First-principles data

| crystal | symmetry | method | mean surface energy of the equilibrium shape, from slabs that a learned potential relaxed and DFT didn't [J/m²] | share of the equilibrium shape on its main form of face, from slabs that a learned potential relaxed and DFT didn't [%] | flatness of the equilibrium shape, from slabs that a learned potential relaxed and DFT didn't | elongation of the equilibrium shape, from slabs that a learned potential relaxed and DFT didn't | sphericity of the equilibrium shape, from slabs that a learned potential relaxed and DFT didn't |
|---|---|---|---|---|---|---|---|
| barium antimonate | P-31m | a learned potential, on slabs that it relaxed and DFT didn't | 1.01 | 72 | 1.25 | 1 | 0.92 |